Task: estimate the LC-ωPBE-D3(BJ)/SMD//B3LYP-D4 result for the aqueous cleavage of the Si-O bond of Si(OH)2-O in the ring Si(OH)2O(SiH2O)3 (a cluster model of SiO2) by acid hydrolysis with H3O⁺ (3 additional explicit water molecules, 1 M etchant, associative mechanism) (remark: this method missed its lab check; probably too high, as the hydronium must stay beside the bond).
Answer: free energy of the pre-reaction complex with respect to the isolated reactants at 25 °C 39.0 kJ mol⁻¹, relative free energy ΔG of the adduct IM1 at 25 °C (separated reactants taken as zero) 87.8 kJ mol⁻¹, Gibbs free energy change from the separated reactants to the second intermediate, an adduct, at 25 °C 86.8 kJ mol⁻¹, ΔG(TS3, Si–O cleavage + H transfer) vs. separated reactants at 25 °C 85.7 kJ mol⁻¹ and Gibbs energy ΔG of the post-reactive complex relative to the reactants at infinite separation (25 °C) 56.7 kJ mol⁻¹

Q: What does PBE0-D3(BJ)/SMD//B3LYP-D4 give for the aqueous cleavage of the Si-N bond of Si(NH2)3-N(SiH3)2 (a cluster model of silicon nitride) by water (helped by H2SO4) (3 further explicit waters, etchant at 1 mol/L, its parts already together, associative path) (remark: this method missed its lab check)?
A: The free energy of the pre-reaction complex with respect to the isolated reactants at 25 °C is -32.2 kJ mol⁻¹, the relative Gibbs energy of TS1 (Si-O formation, 25 °C, separated reactants taken as zero) is -16.3 kJ mol⁻¹, the relative free energy ΔG of the adduct IM1 at 25 °C (separated reactants taken as zero) is -39.3 kJ mol⁻¹, the Gibbs free energy change from the separated reactants to the second intermediate, an adduct, at 25 °C is -89.3 kJ mol⁻¹, the free energy of the third activated complex (H transfer) relative to the sum of the individual reactant free energies at 25 °C is -42.9 kJ mol⁻¹ and the G_rel of the 3rd intermediate (adduct, T = 25 °C, zero at isolated reactants) is -43.3 kJ mol⁻¹.

Task: estimate the LC-ωPBE-D3(BJ)/SMD//B3LYP-D4 result for the aqueous cleavage of the Si-Br bond of SiH2(SiH3)-Br (a cluster model of silicon after a halogen's etch) by water (helped by HF) (3 further explicit waters, etchant at 1 mol/L, associative path) (remark: this method missed its lab check).
Answer: free energy of the pre-reaction complex with respect to the isolated reactants at 25 °C 29.4 kJ mol⁻¹, Gibbs energy of the addition intermediate at 25 °C measured from the isolated reactants 15.4 kJ mol⁻¹, Gibbs energy change from the separated reactants to transition state 2 (Si–Br bond scission accompanied by 2 hydrogen transfers) at 25 °C 17.3 kJ mol⁻¹ and Gibbs energy ΔG of the post-reactive complex relative to the reactants at infinite separation (25 °C) 2.7 kJ mol⁻¹

Task: estimate the ωB97M-V/SMD//B3LYP-D4 result for the aqueous cleavage of the Si-O bond of Si(OH)3-OCH3 (a cluster model of deposited SiO2) by OH⁻ (3 additional explicit water molecules, 1 M etchant, associative mechanism) (remark: this method missed its lab check).
Answer: free energy of the pre-reaction complex with respect to the isolated reactants at 25 °C -10.3 kJ mol⁻¹, relative Gibbs energy of TS1 (Si-O formation, 25 °C, separated reactants taken as zero) 37.3 kJ mol⁻¹, Gibbs energy of the addition intermediate at 25 °C measured from the isolated reactants 4.3 kJ mol⁻¹, ΔG(isolated reactants → transition state 2) for cleavage of the Si–O bond at 25 °C 31.4 kJ mol⁻¹ and Gibbs energy ΔG of the post-reactive complex relative to the reactants at infinite separation (25 °C) -11.6 kJ mol⁻¹

Q: What does r²SCAN-D4/SMD//B3LYP-D4 give for the aqueous cleavage of the Al-N bond of Al(OH)2(H2O)-NHAl(OH)2(H2O) (a cluster model of AlN) by water (3 further explicit waters, in pure water, hydrolysis) (remark: this method missed its lab check; includes the metal's uptake of water; the metal may hold too few waters; forms with a further bridge, which can be much lower, were left out)?
A: The free energy of the pre-reaction complex with respect to the isolated reactants at 25 °C is -18.2 kJ mol⁻¹, the relative Gibbs free energy of the Al–N cleavage TS at 25 °C (separated reactants = 0) is 38.9 kJ mol⁻¹ and the Gibbs energy ΔG of the post-reactive complex relative to the reactants at infinite separation (25 °C) is -58.2 kJ mol⁻¹.

Task: estimate the PBE0-D3(BJ)/SMD//B3LYP-D4 result for the aqueous oxidation of the Ge-Si bond of Ge(SiH3)(OH)2-SiH3 (a cluster model of SiGe) by HO2⁻ (no further explicit waters, etchant at 1 mol/L, multistep oxidation) (remark: this method missed its lab check; with so few waters the separated reactants lie too high, so the etchant seems too reactive).
Answer: free energy of the pre-reaction complex with respect to the isolated reactants at 25 °C -10.6 kJ mol⁻¹, relative Gibbs energy of TS1 (Si-O formation, 25 °C, separated reactants taken as zero) 0.9 kJ mol⁻¹, Gibbs energy at 25 °C of intermediate 1 (bond not yet cleaved) with respect to the infinitely separated reactants -38.2 kJ mol⁻¹, G_rel of Int2 (bond cleaved without replacement, T = 25 °C, isolated reactants as zero) -34.2 kJ mol⁻¹, Gibbs energy of the third transition state relative to the separated reactants (Ge-O forms and O-O breaks, 25 °C) -4.4 kJ/mol and Gibbs energy ΔG of the post-reactive complex relative to the reactants at infinite separation (25 °C) -460.4 kJ mol⁻¹

Task: estimate the DLPNO-CCSD(T)/CBS//B3LYP-D4 plus ωB97M-V/SMD solvation result for the aqueous HF + HCl etch step that breaks the Si-O bond of the SiO2 model cluster Si(OH)2F-OSiH3 (3 extra explicit H2O, [preassociated etchant] = 1 M, associative mechanism) (remark: this method missed its lab check).
Answer: free energy of the pre-reaction complex with respect to the isolated reactants at 25 °C 15.4 kJ mol⁻¹, G_rel of the Si–F bond-forming, H-transfer transition state TS1 (25 °C, zero at separated reactants) 49.4 kJ mol⁻¹, relative free energy ΔG of the adduct IM1 at 25 °C (separated reactants taken as zero) 25.3 kJ mol⁻¹, ΔG‡(TS2, H transfer) measured from the separated reactants at 25 °C 34.6 kJ mol⁻¹, Gibbs free energy change from the separated reactants to the second intermediate, an adduct, at 25 °C 33.3 kJ mol⁻¹ and Gibbs energy ΔG of the post-reactive complex relative to the reactants at infinite separation (25 °C) 1.0 kJ mol⁻¹

Task: estimate the ωB97M-V/SMD//B3LYP-D4 result for the aqueous cleavage of the Si-Si bond of Si(SiH3)(CH3)(OH)-SiH3 (a cluster model of silicon with carbon) by HF (3 further explicit waters, etchant at 1 mol/L, associative path) (remark: this method missed its lab check).
Answer: free energy of the pre-reaction complex with respect to the isolated reactants at 25 °C 20.2 kJ mol⁻¹, Gibbs free energy of the first transition state (Si-F bond formation and 2 H transfers) relative to the separated reactants at 25 °C 75.2 kJ mol⁻¹, Gibbs energy of the addition intermediate at 25 °C measured from the isolated reactants 68.1 kJ mol⁻¹, relative Gibbs energy of TS2 at 25 °C (Si-Si bond cleavage and 2 H transfers, separated reactants = 0) 83.5 kJ mol⁻¹ and Gibbs energy ΔG of the post-reactive complex relative to the reactants at infinite separation (25 °C) -104.5 kJ mol⁻¹

Q: What does PBE0-D3(BJ)/SMD//B3LYP-D4 give for the aqueous-phase reaction of HF2⁻ with Si(OH)F2-SiH3 (Si cluster model) that breaks the Si-Si bond (3 additional explicit water molecules, 1 M etchant, associative mechanism) (remark: this method missed its lab check)?
A: The free energy of the pre-reaction complex with respect to the isolated reactants at 25 °C is 13.6 kJ mol⁻¹, the G_rel of the Si–F bond-forming, H-transfer transition state TS1 (25 °C, zero at separated reactants) is 27.9 kJ mol⁻¹, the relative free energy ΔG of the adduct IM1 at 25 °C (separated reactants taken as zero) is 1.8 kJ mol⁻¹, the free energy of the second transition state (Si-F bond formation with 3 hydrogen transfers) with respect to the isolated reactants at 25 °C is 46.8 kJ mol⁻¹, the Gibbs free energy change from the separated reactants to the second intermediate, an adduct, at 25 °C is 3.1 kJ mol⁻¹ and the Gibbs energy of the third transition state relative to the separated reactants (Si-Si breaks, 25 °C) is 61.4 kJ/mol.

Task: estimate the PBE0-D3(BJ)/SMD//B3LYP-D4 result for the aqueous reaction SiF3-NH2 + HF2⁻ (Si–N scission, SiN_x cluster model) (3 additional explicit water molecules, 1 M etchant, associative mechanism) (remark: this method missed its lab check).
Answer: free energy of the pre-reaction complex with respect to the isolated reactants at 25 °C 29.1 kJ mol⁻¹, relative free energy ΔG of the adduct IM1 at 25 °C (separated reactants taken as zero) -18.5 kJ mol⁻¹, Gibbs energy ΔG at 25 °C of transition state 2 (2 hydrogen transfers) referenced to infinitely separated reactants -12.3 kJ mol⁻¹, Gibbs free energy change from the separated reactants to the second intermediate, an adduct, at 25 °C -41.5 kJ mol⁻¹, TS3 free energy referenced to the free reactants (Si-O bond making, 25 °C) -27.7 kJ mol⁻¹ and G_rel of the 3rd intermediate (adduct, T = 25 °C, zero at isolated reactants) -70.4 kJ mol⁻¹

Task: estimate the ωB97M-V/SMD//B3LYP-D4 result for the aqueous Si(CH3)2(NH2)-NHSiH3 + HF + H3O⁺ reaction (Si–N cleavage, SiCN cluster model) (3 extra explicit H2O, [preassociated etchant] = 1 M, associative mechanism) (remark: this method missed its lab check).
Answer: free energy of the pre-reaction complex with respect to the isolated reactants at 25 °C -43.8 kJ mol⁻¹, G_rel of the Si–F bond-forming, H-transfer transition state TS1 (25 °C, zero at separated reactants) -16.6 kJ mol⁻¹, relative free energy ΔG of the adduct IM1 at 25 °C (separated reactants taken as zero) -44.2 kJ mol⁻¹, Gibbs free energy change from the separated reactants to the second intermediate, an adduct, at 25 °C -78.1 kJ mol⁻¹, ΔG(TS3, Si–N cleavage) vs. separated reactants at 25 °C -58.4 kJ mol⁻¹ and Gibbs energy ΔG of the post-reactive complex relative to the reactants at infinite separation (25 °C) -100.9 kJ mol⁻¹

Task: estimate the ωB97M-V/C-PCM//B3LYP-D4 result for the aqueous reaction Si(NH2)2(OH)-NHSiH3 + OH⁻ (Si–N scission, SiN_x cluster model) (1 further explicit water, etchant at 1 mol/L, associative path) (remark: this method missed its lab check; with so few waters the separated reactants lie too high, so the etchant seems too reactive).
Answer: free energy of the pre-reaction complex with respect to the isolated reactants at 25 °C -16.4 kJ mol⁻¹, relative Gibbs energy of TS1 (Si-O formation, 25 °C, separated reactants taken as zero) 30.3 kJ mol⁻¹, Gibbs energy of the addition intermediate at 25 °C measured from the isolated reactants 0.3 kJ mol⁻¹, Gibbs energy change from the separated reactants to transition state 2 (Si–N bond scission accompanied by 2 hydrogen transfers) at 25 °C 34.3 kJ mol⁻¹ and Gibbs energy ΔG of the post-reactive complex relative to the reactants at infinite separation (25 °C) -40.1 kJ mol⁻¹

Q: What does r²SCAN-D4/SMD//B3LYP-D4 give for the aqueous cleavage of the Si-O bond of Si(CH2Cl)(OH)2-OSiH3 (a cluster model of a low-k film or a silane's monolayer) by OH⁻ (3 additional explicit water molecules, 1 M etchant, associative mechanism) (remark: this method missed its lab check)?
A: The free energy of the pre-reaction complex with respect to the isolated reactants at 25 °C is -18.5 kJ mol⁻¹, the G_rel of the Si–O bond-forming, H-transfer transition state TS1 (25 °C, zero at separated reactants) is 36.6 kJ mol⁻¹, the Gibbs energy of the addition intermediate at 25 °C measured from the isolated reactants is 5.8 kJ mol⁻¹, the ΔG(isolated reactants → transition state 2) for cleavage of the Si–O bond at 25 °C is 27.5 kJ mol⁻¹ and the Gibbs energy ΔG of the post-reactive complex relative to the reactants at infinite separation (25 °C) is -25.4 kJ mol⁻¹.

Task: estimate the r²SCAN-D4/SMD//B3LYP-D4 result for the aqueous etch step in which water, assisted by NH3, cleaves the Si-Si bond of the Si cluster model SiH(SiH3)2-SiH3 (3 additional explicit water molecules, 1 M etchant, associative mechanism) (remark: this method missed its lab check).
Answer: free energy of the pre-reaction complex with respect to the isolated reactants at 25 °C 30.5 kJ mol⁻¹, relative Gibbs energy of TS1 (Si-O formation, 25 °C, separated reactants taken as zero) 77.4 kJ mol⁻¹, relative free energy ΔG of the adduct IM1 at 25 °C (separated reactants taken as zero) 69.1 kJ mol⁻¹, free energy of the Si–Si cleavage transition state TS2 at 25 °C relative to the reactants at infinite separation 99.3 kJ mol⁻¹, ΔG of the second intermediate vs. separated reactants (bond broken, new group bound to the center, 25 °C) 81.9 kJ mol⁻¹ and free energy of the third activated complex (H transfer) relative to the sum of the individual reactant free energies at 25 °C 76.0 kJ mol⁻¹

Task: estimate the ωB97M-V/SMD//B3LYP-D4 result for the aqueous Sc(OH)2(H2O)-NHSc(OH)2(H2O) + HF reaction (Sc–N cleavage, ScN cluster model) (microsolvated by 3 extra waters, 1 mol/L etchant, metal binds the entering ligand first) (remark: this method missed its lab check; includes the metal's uptake of water; the metal may hold too few waters; forms with a further bridge, which can be much lower, were left out).
Answer: free energy of the pre-reaction complex with respect to the isolated reactants at 25 °C -94.3 kJ mol⁻¹, relative Gibbs energy of TS1 (Sc-F formation, 25 °C, separated reactants taken as zero) -47.2 kJ mol⁻¹, ΔG(INT) relative to isolated reactants (bond unbroken, new metal-bound group other than H₂O, T = 25 °C) -116.5 kJ mol⁻¹, G_rel of transition state 2 (H transfer and Sc–N bond rupture, 25 °C, zero at the isolated reactants) -48.6 kJ mol⁻¹ and Gibbs energy ΔG of the post-reactive complex relative to the reactants at infinite separation (25 °C) -145.8 kJ mol⁻¹

Task: estimate the PBE0-D3(BJ)/SMD//B3LYP-D4 result for the cleavage of the Si–H bond in Si(OH)3-H by aqueous HF (3 additional explicit water molecules, 1 M etchant, associative mechanism) (remark: this method missed its lab check).
Answer: free energy of the pre-reaction complex with respect to the isolated reactants at 25 °C 10.6 kJ mol⁻¹, Gibbs free energy of the first transition state (Si-F bond formation and 2 H transfers) relative to the separated reactants at 25 °C 48.9 kJ mol⁻¹, Gibbs energy of the addition intermediate at 25 °C measured from the isolated reactants 47.8 kJ mol⁻¹, Gibbs free energy of TS2 (Si–H bond cleavage with H transfer) relative to the separated reactants at 25 °C 65.7 kJ mol⁻¹ and Gibbs energy ΔG of the post-reactive complex relative to the reactants at infinite separation (25 °C) -83.4 kJ mol⁻¹

Q: What does ωB97M-V/C-PCM//B3LYP-D4 give for the aqueous cleavage of the Si-N bond of Si(NH2)2(OH)-N(SiH3)2 (a cluster model of silicon nitride) by acid hydrolysis with H3O⁺ (3 further explicit waters, etchant at 1 mol/L, associative path) (remark: this method missed its lab check)?
A: The free energy of the pre-reaction complex with respect to the isolated reactants at 25 °C is -15.7 kJ mol⁻¹, the relative Gibbs energy of TS1 (Si-O formation, 25 °C, separated reactants taken as zero) is 1.7 kJ mol⁻¹, the relative free energy ΔG of the adduct IM1 at 25 °C (separated reactants taken as zero) is -12.2 kJ mol⁻¹, the Gibbs energy ΔG at 25 °C of transition state 2 (3 hydrogen transfers) referenced to infinitely separated reactants is 15.4 kJ mol⁻¹, the Gibbs free energy change from the separated reactants to the second intermediate, an adduct, at 25 °C is -62.9 kJ mol⁻¹ and the TS3 free energy referenced to the free reactants (Si-O bond making, 25 °C) is -30.4 kJ mol⁻¹.

Task: estimate the r²SCAN-D4/SMD//B3LYP-D4 result for Ge–H bond cleavage in the germanium cluster model GeH2(GeH3)-H by OH⁻ in aqueous solution (3 additional explicit water molecules, 1 M etchant, direct pathway without adduct formation) (remark: this method missed its lab check).
Answer: free energy of the pre-reaction complex with respect to the isolated reactants at 25 °C 29.2 kJ mol⁻¹, Gibbs free energy of the intermediate (bond cleaved, new group on the central atom) relative to the separated reactants at 25 °C 107.6 kJ mol⁻¹, ΔG‡(TS2, H transfer) measured from the separated reactants at 25 °C 106.5 kJ mol⁻¹ and Gibbs energy ΔG of the post-reactive complex relative to the reactants at infinite separation (25 °C) 11.1 kJ mol⁻¹

Task: estimate the ωB97M-V/C-PCM//B3LYP-D4 result for the aqueous cleavage of the Si-Si bond of Si(OH)2F-SiH3 (a cluster model of silicon) by F⁻ (3 further explicit waters, etchant at 1 mol/L, associative path) (remark: this method missed its lab check).
Answer: free energy of the pre-reaction complex with respect to the isolated reactants at 25 °C 6.8 kJ mol⁻¹, relative Gibbs energy of TS1 (Si-F formation, 25 °C, separated reactants taken as zero) 14.5 kJ mol⁻¹, relative free energy ΔG of the adduct IM1 at 25 °C (separated reactants taken as zero) -7.4 kJ mol⁻¹, free energy of the Si–Si cleavage transition state TS2 at 25 °C relative to the reactants at infinite separation 38.1 kJ mol⁻¹, ΔG of the second intermediate vs. separated reactants (bond broken, new group bound to the center, 25 °C) 18.8 kJ mol⁻¹ and Gibbs energy ΔG of the post-reactive complex relative to the reactants at infinite separation (25 °C) -118.2 kJ mol⁻¹

Task: estimate the ωB97M-V/SMD//B3LYP-D4 result for the cleavage of the Ga–N bond by aqueous H2PO4⁻ in the Ga(OH)2(H2O)-NHGa(OH)2(H2O) cluster model of GaN (microsolvated by 3 extra waters, 1 mol/L etchant, metal binds the entering ligand first) (remark: this method missed its lab check; includes the metal's uptake of water; the metal may hold too few waters; forms with a further bridge, which can be much lower, were left out).
Answer: free energy of the pre-reaction complex with respect to the isolated reactants at 25 °C -15.5 kJ mol⁻¹, relative Gibbs energy of TS1 (Ga-O formation, 25 °C, separated reactants taken as zero) 7.3 kJ mol⁻¹, ΔG(INT) relative to isolated reactants (bond unbroken, new metal-bound group other than H₂O, T = 25 °C) -38.5 kJ mol⁻¹, ΔG(isolated reactants → transition state 2) for cleavage of the Ga–N bond at 25 °C 18.4 kJ mol⁻¹ and Gibbs energy ΔG of the post-reactive complex relative to the reactants at infinite separation (25 °C) -37.9 kJ mol⁻¹

Q: What does ωB97M-V/C-PCM//B3LYP-D4 give for Si–N bond cleavage in Si(NH2)2(OH)-NHSiH3 (silicon nitride cluster model) via acid hydrolysis with aqueous H3O⁺ (3 additional explicit water molecules, 1 M etchant, associative mechanism) (remark: this method missed its lab check)?
A: The free energy of the pre-reaction complex with respect to the isolated reactants at 25 °C is -23.9 kJ mol⁻¹, the relative Gibbs energy of TS1 (Si-O formation, 25 °C, separated reactants taken as zero) is -5.6 kJ mol⁻¹, the relative free energy ΔG of the adduct IM1 at 25 °C (separated reactants taken as zero) is -21.0 kJ mol⁻¹, the Gibbs energy ΔG at 25 °C of transition state 2 (3 hydrogen transfers) referenced to infinitely separated reactants is -1.0 kJ mol⁻¹, the Gibbs free energy change from the separated reactants to the second intermediate, an adduct, at 25 °C is -65.6 kJ mol⁻¹ and the TS3 free energy referenced to the free reactants (Si-O bond making, 25 °C) is -20.7 kJ mol⁻¹.

Q: What does ωB97M-V/C-PCM//B3LYP-D4 give for the aqueous cleavage of the Ge-O bond of Ge(OH)3-OSi(OH)3 (a cluster model of SiGe's oxide) by HF with H3O⁺ (3 further explicit waters, etchant at 1 mol/L, its parts already together, associative path) (remark: this method missed its lab check)?
A: The free energy of the pre-reaction complex with respect to the isolated reactants at 25 °C is 29.3 kJ mol⁻¹, the G_rel of the Ge–F bond-forming, H-transfer transition state TS1 (25 °C, zero at separated reactants) is 31.8 kJ mol⁻¹, the relative free energy ΔG of the adduct IM1 at 25 °C (separated reactants taken as zero) is 21.2 kJ mol⁻¹, the ΔG‡(TS2, H transfer) measured from the separated reactants at 25 °C is 27.2 kJ mol⁻¹, the Gibbs free energy change from the separated reactants to the second intermediate, an adduct, at 25 °C is 19.4 kJ mol⁻¹ and the ΔG(TS3, Ge–O cleavage) vs. separated reactants at 25 °C is 21.0 kJ mol⁻¹.

Q: What does r²SCAN-D4/SMD//B3LYP-D4 give for the aqueous cleavage of the Si-Si bond of SiH(NH2)2-SiH3 (a cluster model of silicon-rich nitride) by OH⁻ (3 additional explicit water molecules, 1 M etchant, associative mechanism) (remark: this method missed its lab check)?
A: The free energy of the pre-reaction complex with respect to the isolated reactants at 25 °C is 27.8 kJ mol⁻¹, the relative Gibbs energy of TS1 (Si-O formation, 25 °C, separated reactants taken as zero) is 39.0 kJ mol⁻¹, the relative free energy ΔG of the adduct IM1 at 25 °C (separated reactants taken as zero) is 13.8 kJ mol⁻¹, the free energy of the Si–Si cleavage transition state TS2 at 25 °C relative to the reactants at infinite separation is 26.5 kJ mol⁻¹, the ΔG of the second intermediate vs. separated reactants (bond broken, new group bound to the center, 25 °C) is -11.8 kJ mol⁻¹ and the free energy of the third activated complex (H transfer) relative to the sum of the individual reactant free energies at 25 °C is -12.5 kJ mol⁻¹.

Task: estimate the LC-ωPBE-D3(BJ)/SMD//B3LYP-D4 result for H3PO4-mediated Si–N bond scission in aqueous solution at a Si(NH2)-NH vertex of the Si4(NH)6 cage (silicon nitride cluster model, H on the other vertices) (3 additional explicit water molecules, 1 M etchant, direct pathway without adduct formation) (remark: this method missed its lab check).
Answer: free energy of the pre-reaction complex with respect to the isolated reactants at 25 °C -18.1 kJ mol⁻¹, free energy of activation (ΔG‡) measured from the separate reactants for replacing the Si-N bond with Si-O at 25 °C -0.7 kJ mol⁻¹ and Gibbs energy ΔG of the post-reactive complex relative to the reactants at infinite separation (25 °C) -148.2 kJ mol⁻¹